Relaxed structures from a DFT study of interstitial H near the interface of Al2O3 on In-terminated InAs(001)

They can include metastable forms and reference structures, such as a clean host or a free molecule. Learned potentials proposed many of the starting structures, and made any amorphous part.

A periodic cell (Al62As40H3In48O104, net moment 1 μB), relaxed in r2SCAN:
257
Lattice="12.2171 0 0 0 12.2171 0 -0.1269 -0.2775 28.9809" pbc="T T T"
In 3.335 5.45 0.026
O 10.66 10.637 0.173
In 2.677 0.198 0.339
In 6.356 8.777 0.511
In 6.188 2.984 0.637
In 8.978 6.143 0.567
In 12.041 8.997 0.606
In 9.034 0.016 0.706
As 1.417 4.218 1.429
As 4.487 7.35 1.631
As 1.542 10.583 1.842
As 4.426 1.486 1.864
As 10.766 1.482 1.963
As 7.463 10.632 1.973
As 7.577 4.591 2.122
As 10.621 7.446 2.089
In 0.126 5.841 3.246
In 2.882 3.028 3.332
In 3.089 8.99 3.266
In 0.019 12.075 3.425
In 9.2 3.026 3.463
In 5.925 6.064 3.484
In 9.085 9.099 3.454
In 5.935 12.17 3.453
As 1.535 7.476 4.807
As 1.49 1.44 4.924
As 7.587 1.447 4.879
As 4.424 4.472 4.933
As 10.756 4.515 4.933
As 7.532 7.571 4.938
As 4.502 10.528 4.907
As 10.654 10.591 4.937
In 6.027 2.947 6.409
In 9.112 6.014 6.389
In 12.185 8.975 6.375
In 2.997 12.095 6.421
In 9.085 12.117 6.434
In 12.169 2.922 6.471
In 2.97 6.023 6.486
In 6.055 9.082 6.491
As 4.532 1.393 7.947
As 7.572 4.482 7.909
As 10.63 7.501 7.945
As 1.455 10.555 7.904
As 10.603 1.42 7.965
As 1.454 4.46 7.992
As 4.551 7.52 7.987
As 7.576 10.609 8.001
In 3.031 9.1 9.441
In 12.134 12.069 9.433
In 6.047 -0.085 9.537
In 2.99 2.91 9.471
In 9.064 2.959 9.467
In 12.083 5.927 9.505
In 6.062 5.957 9.507
In 9.095 9.021 9.475
As 1.502 7.491 10.849
As 1.421 1.39 10.977
As 4.539 4.382 11.009
As 7.589 7.484 11.026
As 4.492 10.621 11.041
As 10.625 10.563 10.97
As 7.565 1.477 11.051
As 10.568 4.4 11.086
In 2.954 5.955 12.398
In 0.031 9.016 12.357
In 9.112 -0.103 12.485
In 6.019 9.016 12.502
In 2.965 -0.029 12.559
In 12.094 2.813 12.576
In 9.1 5.992 12.624
In 6.019 2.92 12.662
As 4.379 7.507 13.917
As 10.833 7.511 13.901
As 7.494 10.663 13.935
As 1.436 4.431 13.972
As 1.41 10.584 13.972
As 10.655 1.233 14.207
As 4.464 1.387 14.225
As 7.468 4.539 14.214
In 9.21 9.158 15.152
In 8.773 2.595 15.384
In 3.177 3.279 15.52
In -0.01 5.938 15.522
In 2.92 9.139 15.51
In 5.714 5.995 15.63
H 8.227 7.721 15.659
In 11.999 11.662 15.72
In 5.887 11.867 15.716
O 7.199 1.322 16.015
O 4.717 10.085 16.135
O 10.994 9.891 16.271
O 3.998 4.998 16.513
O 10.842 5.112 16.722
O 6.36 7.533 16.934
O 1.366 6.684 17.002
O 1.17 0.056 17.232
O 3.745 7.691 17.153
Al 5.137 8.75 17.218
O 2.374 2.6 17.335
O 8.27 9.818 17.256
O 8.927 2.666 17.436
O 1.731 9.615 17.485
Al 3.016 6.079 17.576
O 9.726 7.727 17.599
Al 7.936 8.076 17.56
Al 9.768 5.947 17.731
Al 7.246 1.346 17.779
O 11.45 1.781 17.807
O 8.12 5.334 17.848
Al 0.918 1.668 17.924
Al 10.737 9.18 17.855
O 5.997 0.066 17.951
Al 1.326 8.057 18.128
Al 1.839 11.129 18.391
O 8.648 0.455 18.454
Al 8.652 10.946 18.527
Al 8.197 3.77 18.583
O 5.677 9.611 18.614
Al 9.969 1.746 18.714
O 6.707 2.778 18.738
O 10.411 10.647 18.805
O 11.993 8.442 18.921
O 3.403 11.464 18.948
Al 2.924 3.117 18.954
O 2.596 4.855 18.953
Al 5.082 11.226 18.996
O 2.404 7.339 19.324
O 7.552 7.715 19.297
O 5.479 5.116 19.43
O 10.028 5.884 19.468
O 1.589 2.103 19.591
Al 6.371 6.493 19.849
O 9.19 3.039 19.877
O 0.762 11.506 19.887
Al 5.768 3.53 20.039
O 8.02 10.222 19.96
O 4.212 2.617 20.086
Al 6.558 9.145 20.184
Al 11.17 11.501 20.153
O 10.592 0.925 20.316
Al 1.937 5.686 20.418
O 0.225 6.164 20.35
O 5.261 7.801 20.357
O 11.54 3.372 20.484
Al 11.125 5.019 20.515
Al 3.551 7.896 20.541
Al 11.631 7.806 20.566
Al 9.064 6.597 20.823
O 5.531 10.773 20.772
Al 0.832 2.777 21.027
O 9.885 8.145 20.961
O 7.46 6.039 21.194
O 2.964 9.395 21.252
Al 1.516 -0.082 21.417
Al 10.076 2.383 21.368
Al 8.917 9.72 21.426
O 3.086 6.499 21.507
O 10.594 10.524 21.527
O 3.273 0.065 21.636
Al 4.207 1.624 21.639
O 6.671 3.557 21.566
O 1.717 4.208 21.565
O 5.904 1.058 21.667
O 10.108 5.498 21.856
O 7.339 8.794 21.92
Al 4.072 10.637 21.921
O 0.283 8.262 21.98
O 0.811 1.383 22.099
Al 6.582 11.706 22.243
O 8.751 1.658 22.355
O 8.265 11.138 22.368
Al 1.652 9.318 22.532
O 0.832 10.914 22.478
Al 7.052 2.151 22.598
Al 7.07 5.117 22.662
O 3.804 2.681 22.933
O 10.965 2.967 22.936
O 5.268 5.141 22.984
Al 4.033 6.392 22.959
Al 11.403 10.754 23.101
O 4.808 7.91 23.191
O 5.343 10.905 23.178
Al 1.508 4.555 23.343
O 0.136 5.59 23.41
Al 6.525 8.157 23.365
Al 8.966 0.185 23.454
O 10.837 0.207 23.509
O 8.44 4.32 23.49
Al 12.061 1.683 23.641
Al 10.452 4.935 23.557
O 2.994 10.367 23.616
O 7.142 0.546 23.796
Al -0.005 7.415 23.763
Al 4.774 3.71 23.908
O 7.213 6.6 23.892
O 1.749 8.209 23.876
O 2.844 5.554 24.037
O 6.317 2.817 24.173
O 10.47 6.721 24.241
O 11.452 9.373 24.196
O 1.074 3.114 24.258
Al 4.245 11.293 24.45
O 6.603 9.072 24.963
O 8.937 11.337 24.976
O 4.487 0.666 25.065
Al 8.345 3.605 25.086
Al 2.662 9.155 25.081
O 0.641 0.865 25.218
Al 6.472 1.263 25.323
O 10.07 4.142 25.31
O 4.499 4.489 25.549
Al 7.49 10.475 25.542
Al 3.406 5.926 25.719
Al 7.282 6.324 25.652
O 0.26 7.495 25.702
O 3.56 7.73 25.787
O 4.216 10.132 25.786
O 8.173 2 25.876
Al 1.319 2.429 25.858
Al 11.948 9.261 25.919
Al 10.532 6.872 25.975
O 1.416 10.111 26.014
O 7.247 4.583 26.118
Al 5.207 8.419 26.153
O 6.452 11.725 26.242
O 8.747 7.013 26.315
O 11.378 10.904 26.445
Al 0.687 11.756 26.404
O 5.861 6.846 26.484
Al 4.103 1.363 26.649
Al 9.701 11.19 26.578
O 5.655 2.211 26.727
O 2.761 2.351 26.741
Al 5.669 4.006 26.765
Al 10.905 4.017 26.839
O 0.165 3.091 26.979
O 2.288 5.626 27.047
O 10.646 8.425 26.994
O 8.439 9.961 26.97
O 11.408 5.688 27.072
Al 5.114 10.953 27.125
Al 0.765 6.572 27.173
Al 8.921 8.362 27.455
Al 8.743 1.828 27.568
O 9.531 0.266 27.687
O 5.548 9.368 27.702
O 4.048 -0.056 27.756
O 10.033 2.957 27.939
O 0.931 0.309 27.996
H 9.066 5.138 28.028
O 5.069 4.249 28.4
O 0.984 7.622 28.49
In 11.996 2.084 28.829
H 11.162 10.992 28.775
O 7.606 1.537 28.868
O 8.096 7.796 28.881

A periodic cell (Al62As40H3In48O104, charge -1), relaxed in r2SCAN:
257
Lattice="12.2171 0 0 0 12.2171 0 -0.1269 -0.2775 28.9809" pbc="T T T"
In 3.319 5.404 0.04
In 2.563 0.903 0.156
In 11.712 8.766 0.287
In 8.942 6.157 0.64
In 6.287 8.798 0.566
In 6.198 3.037 0.726
In 9.272 11.838 0.671
H 0.818 10.262 0.968
As 1.407 4.199 1.481
As 4.441 7.329 1.667
As 10.728 1.383 1.922
As 4.521 1.47 1.943
As 1.843 10.962 1.878
As 7.418 10.644 2.021
As 7.583 4.626 2.216
As 10.633 7.434 2.19
In 3.013 8.984 3.25
In 2.951 3.022 3.328
In 0.213 5.852 3.269
In 9.19 2.944 3.438
In 5.993 0.006 3.541
In 5.914 6.102 3.537
In 9.054 9.12 3.458
In 0.045 12.137 3.466
As 10.759 4.49 4.891
As 1.519 7.516 4.887
As 4.49 10.528 4.893
As 10.663 10.608 4.944
As 1.519 1.488 4.968
As 7.628 1.459 4.994
As 4.423 4.498 4.986
As 7.542 7.593 4.988
In 6.031 2.977 6.445
In 9.137 5.989 6.366
In 12.173 9.018 6.411
In 3.009 12.095 6.423
In 12.169 2.959 6.481
In 2.983 6.057 6.523
In 6.042 9.114 6.501
In 9.142 12.126 6.486
As 7.589 4.505 7.939
As 1.46 10.583 7.939
As 4.534 1.402 7.967
As 10.642 1.443 8.012
As 1.459 4.483 8.02
As 4.568 7.545 8.027
As 10.624 7.5 7.952
As 7.585 10.623 8.022
In 6.059 -0.067 9.547
In 2.992 2.919 9.479
In 9.075 2.973 9.48
In 12.085 5.947 9.517
In 6.081 5.978 9.527
In 9.093 9.02 9.478
In 3.038 9.123 9.457
In 12.162 12.095 9.471
As 1.508 7.508 10.861
As 1.441 1.411 11.019
As 4.549 4.392 11.015
As 10.63 10.569 10.974
As 7.575 1.493 11.066
As 10.576 4.414 11.108
As 7.6 7.499 11.058
As 4.501 10.641 11.06
In 2.96 5.963 12.394
In 0.035 9.03 12.364
In 9.12 -0.097 12.484
In 6.024 9.034 12.514
In 2.983 -0.015 12.582
In 12.104 2.833 12.592
In 9.112 6.004 12.641
In 6.024 2.932 12.668
As 4.383 7.515 13.913
As 10.847 7.521 13.912
As 7.498 10.683 13.941
As 1.448 4.447 13.982
As 1.419 10.595 13.979
As 10.659 1.244 14.207
As 4.474 1.406 14.244
As 7.473 4.551 14.22
In 9.206 9.163 15.142
In 8.779 2.606 15.386
In 3.185 3.297 15.532
In 0.001 5.948 15.53
In 2.926 9.142 15.513
In 5.714 6.006 15.629
H 8.23 7.721 15.637
In 12.004 11.678 15.719
In 5.892 11.881 15.724
O 7.208 1.334 16.014
O 4.729 10.093 16.119
O 10.997 9.904 16.252
O 4.009 5.013 16.525
O 10.862 5.116 16.735
O 6.372 7.547 16.915
O 1.384 6.698 16.991
O 3.761 7.704 17.139
O 1.169 0.068 17.23
Al 5.15 8.764 17.208
O 8.29 9.815 17.247
O 2.382 2.604 17.337
O 8.936 2.67 17.435
O 1.741 9.625 17.482
Al 3.028 6.099 17.596
O 9.73 7.725 17.588
Al 7.942 8.075 17.562
Al 9.78 5.948 17.738
Al 7.261 1.354 17.779
O 11.46 1.8 17.8
O 8.134 5.334 17.837
Al 10.734 9.187 17.832
O 6.016 0.071 17.949
Al 0.926 1.679 17.933
Al 1.334 8.065 18.122
O 8.662 0.459 18.446
Al 1.849 11.141 18.385
Al 8.661 10.95 18.518
Al 8.209 3.776 18.584
O 5.689 9.625 18.6
Al 9.983 1.753 18.713
O 6.722 2.781 18.74
O 10.423 10.655 18.784
O 11.987 8.435 18.883
O 3.418 11.495 18.909
Al 2.936 3.123 18.955
O 2.605 4.858 18.954
Al 5.091 11.236 18.996
O 2.424 7.335 19.302
O 7.55 7.709 19.289
O 5.498 5.115 19.426
O 10.029 5.883 19.479
O 1.596 2.121 19.598
O 9.213 3.049 19.87
Al 6.378 6.493 19.864
O 8.023 10.213 19.938
O 0.774 11.514 19.877
Al 5.783 3.531 20.044
O 4.227 2.619 20.071
Al 11.18 11.502 20.14
Al 6.557 9.147 20.176
O 10.604 0.927 20.302
O 0.227 6.149 20.312
O 5.263 7.805 20.329
Al 1.938 5.678 20.425
O 11.555 3.369 20.508
Al 11.13 5.012 20.526
Al 11.615 7.788 20.52
Al 3.559 7.893 20.54
Al 9.069 6.588 20.845
O 5.53 10.77 20.765
O 9.878 8.141 20.942
Al 0.856 2.793 21.05
O 7.46 6.049 21.216
O 2.967 9.41 21.202
Al 1.523 -0.077 21.416
Al 10.091 2.381 21.369
Al 8.915 9.717 21.409
O 3.092 6.492 21.495
O 10.59 10.516 21.494
O 3.28 0.066 21.612
O 5.917 1.065 21.63
Al 4.218 1.62 21.623
O 6.695 3.567 21.562
O 1.732 4.225 21.586
O 10.117 5.499 21.868
O 0.287 8.267 21.895
O 7.341 8.791 21.912
Al 4.071 10.628 21.935
O 0.813 1.385 22.095
Al 6.582 11.715 22.223
O 8.758 1.658 22.33
O 8.261 11.146 22.327
Al 1.632 9.308 22.448
O 0.825 10.911 22.457
Al 7.063 2.151 22.588
Al 7.081 5.118 22.691
O 3.831 2.689 22.902
O 10.957 2.964 22.953
O 5.28 5.143 22.998
Al 4.03 6.387 22.959
O 4.807 7.91 23.121
Al 11.392 10.727 23.072
O 5.364 10.904 23.173
Al 8.962 0.179 23.43
Al 1.543 4.596 23.385
O 0.145 5.605 23.398
Al 6.514 8.14 23.352
O 10.825 0.182 23.473
O 8.464 4.33 23.513
Al 12.053 1.679 23.631
Al 10.436 4.928 23.583
O 3.016 10.384 23.572
O 7.139 0.562 23.759
Al 0.001 7.412 23.775
O 1.762 8.213 23.777
Al 4.787 3.698 23.914
O 7.22 6.605 23.918
O 2.894 5.583 24.086
O 11.432 9.295 24.107
O 6.354 2.834 24.158
O 1.107 3.13 24.253
O 10.452 6.686 24.288
Al 4.259 11.303 24.445
O 8.876 11.33 24.931
O 4.473 0.7 24.987
O 6.525 9.039 24.95
Al 2.603 9.178 25.016
Al 8.338 3.614 25.119
O 0.592 0.882 25.152
Al 6.5 1.261 25.309
O 10.061 4.16 25.357
Al 7.429 10.451 25.489
O 4.491 4.392 25.56
O 0.367 7.513 25.647
Al 7.226 6.356 25.697
Al 1.316 2.413 25.845
Al 3.618 5.993 25.775
O 3.477 7.814 25.766
Al 11.916 9.212 25.841
O 4.174 10.176 25.793
O 8.191 1.991 25.879
O 1.346 10.124 25.894
Al 10.383 6.8 26.021
O 7.235 4.603 26.149
Al 5.12 8.459 26.124
O 6.4 11.708 26.194
O 5.599 6.749 26.292
O 11.28 10.844 26.294
Al 0.575 11.72 26.285
O 8.649 7.069 26.442
Al 9.627 11.152 26.544
Al 4.128 1.339 26.592
O 5.664 2.184 26.682
O 2.727 2.234 26.777
Al 5.674 3.952 26.779
Al 10.943 4.007 26.866
O 10.673 8.343 26.939
O 8.363 9.922 26.872
O 0.224 3.131 26.981
O 11.449 5.697 27.044
O 2.405 5.682 27.067
Al 0.833 6.583 27.093
Al 5.08 10.957 27.154
Al 8.737 1.797 27.606
O 9.438 0.182 27.707
Al 8.992 8.523 27.696
O 5.51 9.341 27.694
O 4.071 -0.005 27.763
O 0.756 0.21 27.852
O 10.106 2.863 27.916
H 9.243 5.106 28.157
O 5.06 4.235 28.405
O 0.975 7.633 28.452
O 7.555 1.705 28.84
In 12.021 1.978 28.789
O 7.947 7.701 28.897
O 9.948 9.731 28.896

A periodic cell (Al62As40H3In48O104, charge -1), relaxed in r2SCAN:
257
Lattice="12.2171 0 0 0 12.2171 0 -0.1269 -0.2775 28.9809" pbc="T T T"
In 2.984 5.754 0.028
O 8.094 8.007 0.003
O 10.157 9.96 0.006
In 2.647 0.159 0.33
In 12.166 8.994 0.285
In 6.262 8.792 0.532
In 6.037 3.138 0.618
In 8.959 6.15 0.6
In 9.331 11.749 0.695
As 1.383 4.174 1.493
As 4.447 7.34 1.703
As 1.494 10.546 1.841
As 10.766 1.321 1.926
As 4.391 1.498 1.854
As 10.746 7.491 1.956
As 7.413 10.616 2.008
As 7.557 4.6 2.147
In 0.06 5.807 3.197
In 2.875 3.004 3.343
In 3.048 8.986 3.281
In 9.114 9.023 3.341
In 5.901 -0.024 3.425
In 9.163 2.919 3.357
In 5.936 6.066 3.521
In 0.055 12.045 3.475
As 1.505 7.425 4.801
As 7.576 1.418 4.883
As 10.715 4.431 4.874
As 4.425 4.456 4.948
As 7.573 7.574 4.937
As 4.499 10.523 4.907
As 10.634 10.538 4.911
As 1.508 1.424 4.966
In 9.128 5.971 6.347
In 6.042 2.944 6.407
In 12.18 8.947 6.352
In 3.012 12.07 6.439
In 9.096 12.081 6.41
In 12.161 2.916 6.459
In 2.973 6.018 6.481
In 6.087 9.091 6.467
As 7.592 4.477 7.91
As 10.638 7.464 7.933
As 1.458 10.521 7.901
As 4.557 1.38 7.954
As 10.611 1.391 7.952
As 1.461 4.445 7.992
As 4.583 7.515 7.966
As 7.597 10.598 8.015
In 9.091 2.947 9.448
In 3.069 9.091 9.426
In 12.149 12.048 9.425
In 6.077 -0.085 9.546
In 3.014 2.903 9.467
In 12.109 5.923 9.508
In 6.088 5.965 9.504
In 9.127 9.001 9.473
As 1.55 7.482 10.839
As 1.45 1.368 10.97
As 7.599 1.484 11.048
As 4.572 4.377 11.007
As 7.615 7.486 11.041
As 10.658 10.544 10.986
As 4.521 10.614 11.043
As 10.597 4.379 11.076
In 2.999 5.956 12.405
In 0.109 9.021 12.364
In 9.162 -0.076 12.485
In 6.074 9.049 12.532
In 2.995 -0.041 12.569
In 12.144 2.812 12.569
In 9.127 5.971 12.621
In 6.059 2.923 12.67
As 10.93 7.442 13.85
As 4.415 7.529 13.913
As 7.535 10.73 13.941
As 1.486 4.42 13.971
As 1.47 10.574 14.012
As 10.715 1.246 14.209
As 4.476 1.413 14.227
As 7.505 4.536 14.231
In 9.225 9.059 14.982
H 8.065 7.735 15.21
In 8.836 2.603 15.404
In 0.028 5.897 15.542
In 3.21 3.304 15.567
In 5.743 6.028 15.631
In 2.972 9.126 15.58
In 12.04 11.664 15.747
In 5.899 11.918 15.715
O 7.258 1.328 16.008
O 10.957 9.915 16.138
O 4.799 10.094 16.119
O 4.042 5.024 16.543
O 10.948 5.02 16.785
O 1.468 6.734 16.886
O 6.495 7.565 16.909
O 3.893 7.699 17.131
Al 5.259 8.778 17.204
O 1.197 0.044 17.276
O 9.662 7.578 17.334
O 2.414 2.58 17.366
O 8.567 9.717 17.398
O 8.959 2.622 17.461
O 1.77 9.616 17.522
Al 3.064 6.141 17.613
Al 9.825 5.87 17.739
Al 7.989 8.032 17.679
Al 10.544 9.183 17.681
Al 7.324 1.337 17.777
O 11.494 1.794 17.823
O 6.063 0.072 17.929
O 8.179 5.271 17.891
Al 0.956 1.657 17.979
Al 1.254 8.054 18.067
Al 1.893 11.126 18.447
O 8.71 0.435 18.482
Al 8.236 3.72 18.624
O 11.806 8.245 18.57
O 5.858 9.639 18.58
Al 8.779 10.946 18.63
Al 10.035 1.721 18.757
O 6.748 2.742 18.762
O 10.538 10.619 18.834
O 3.497 11.456 18.887
Al 2.951 3.137 18.975
O 2.601 4.864 18.956
Al 5.171 11.226 18.991
O 2.431 7.32 19.195
O 5.524 5.1 19.434
O 7.648 7.663 19.382
O 10.081 5.962 19.497
O 1.605 2.162 19.641
O 9.246 3.013 19.897
Al 6.39 6.476 19.9
O 0.852 11.591 19.936
O 8.09 10.208 20.012
O 4.247 2.615 20.076
Al 5.807 3.513 20.052
Al 6.611 9.16 20.23
Al 11.265 11.458 20.223
O 10.667 0.909 20.346
O 5.291 7.823 20.265
Al 11.601 7.852 20.315
Al 1.937 5.713 20.414
O 0.234 6.213 20.398
Al 3.568 7.925 20.431
O 11.555 3.421 20.58
Al 11.131 5.075 20.607
Al 9.052 6.653 20.842
O 5.594 10.769 20.771
O 9.933 8.175 20.983
O 0.524 8.822 21.045
Al 0.87 2.847 21.091
O 3.085 9.447 21.125
O 7.462 6.05 21.251
Al 10.116 2.374 21.407
O 3.13 6.539 21.417
Al 1.531 0.001 21.498
Al 8.963 9.735 21.499
O 3.299 0.069 21.635
O 5.943 1.067 21.648
Al 4.245 1.611 21.622
O 6.719 3.556 21.57
O 1.717 4.297 21.622
O 10.588 10.58 21.621
O 10.066 5.533 21.911
O 7.384 8.77 21.946
Al 4.118 10.627 21.917
O 0.824 1.467 22.174
Al 1.61 9.39 22.223
Al 6.592 11.733 22.284
O 8.775 1.644 22.355
O 8.25 11.136 22.408
Al 7.084 2.155 22.617
O 0.837 11.007 22.553
Al 7.072 5.113 22.703
O 3.828 2.666 22.896
Al 4.055 6.397 22.884
O 10.926 3.011 23.021
O 5.267 5.125 22.957
O 4.842 7.906 23.089
Al 11.419 10.766 23.197
O 5.337 10.944 23.193
Al 1.502 4.687 23.408
Al 6.534 8.136 23.376
Al 8.97 0.184 23.484
O 8.431 4.317 23.544
O 0.085 5.674 23.484
O 1.474 8.232 23.525
O 3.013 10.271 23.527
O 10.833 0.231 23.577
Al 10.351 4.914 23.624
Al 12.04 1.745 23.712
O 7.141 0.585 23.805
Al 4.773 3.689 23.892
O 7.187 6.583 23.95
O 2.879 5.67 24.009
Al 12.101 7.406 24.059
O 6.347 2.842 24.185
O 11.401 9.304 24.219
O 1.088 3.231 24.309
O 10.39 6.698 24.392
Al 4.171 11.27 24.442
Al 2.341 9.108 24.858
O 4.407 0.654 25.042
O 6.53 9.044 24.964
O 8.875 11.326 24.98
Al 8.22 3.621 25.16
O 0.544 1.015 25.284
Al 6.463 1.253 25.363
O 9.949 4.177 25.418
O 4.42 4.392 25.495
O 3.363 7.875 25.612
Al 7.438 10.436 25.554
Al 3.604 6.04 25.694
Al 7.082 6.357 25.726
O 0.552 7.675 25.776
O 4.216 10.2 25.799
O 1.348 10.307 25.765
O 8.128 2.008 25.946
Al 1.305 2.551 25.914
Al 4.999 8.521 26.041
Al 10.14 6.785 26.096
Al 11.912 9.302 26.056
O 7.101 4.611 26.175
O 5.418 6.772 26.213
O 6.434 11.733 26.248
O 11.286 10.978 26.401
Al 0.6 11.834 26.386
O 8.461 7.066 26.522
Al 4.042 1.319 26.636
Al 9.61 11.211 26.591
O 5.576 2.181 26.715
O 2.706 2.297 26.819
Al 5.518 3.959 26.787
Al 10.859 4.047 26.905
O 2.362 5.64 26.91
O 10.561 8.334 26.86
O 11.375 5.745 26.971
O 8.361 9.967 26.974
O 0.185 3.226 27.069
Al 0.795 6.512 27.109
Al 5.104 10.95 27.137
Al 8.667 1.823 27.671
O 5.47 9.312 27.679
O 4.032 -0.073 27.788
O 9.383 0.215 27.78
Al 9.044 8.601 27.832
H 0.474 9.437 27.766
O 0.897 0.338 28.011
O 10.07 2.869 27.966
H 9.198 5.096 28.09
O 4.908 4.328 28.39
In 11.967 2.07 28.834
O 1.094 6.988 28.755
O 7.468 1.799 28.881
